DFT results

Calculations on BiPb2TaO6 (space group Fm-3m, no. 225) with PBEsol yield a heat of formation of -1.69 eV per atom.
With LDA, we obtain for SnGeO2 (space group P4mm) a me* of 0.28 m0.
Calculations on LuSc2Mn3O9 (space group P63cm, no. 185) with r2SCAN yield a maximum site-projected spin moment of 3.660 Bohr magnetons.
With LAK, we obtain for W3Se4Te2 (space group P3m1, no. 156) (in the Pt3Se4Te2 lattice) (remark: doubtful) a DOS within ~0.2 eV of EF of 0.635 states/eV per atom.
Calculations on chalcopyrite CGSe with PBEsol (remark: doubtful: the gap is so narrow that the bands may be crossed or inverted) yield a calculated E_gap of 0.14 eV. Experimentally, it has a band gap of 1.7 eV (chalcopyrite, 298 K).
With GFN1-xTB (tight binding), we obtain for In2AlP3 (space group I-4m2, no. 119) an incompressibility of 70 GPa.
With MACE-MPA-0 (machine-learned potential), we obtain for YSc6AlN8 (space group Pmm2, no. 25) (remark: without LO-TO splitting) a highest optical phonon frequency at Γ of 641 cm⁻¹.
Calculations on Sr3CoGe5O14 (space group P321, no. 150) with PBE+U yield a maximum site-projected spin moment of 2.730 Bohr magnetons.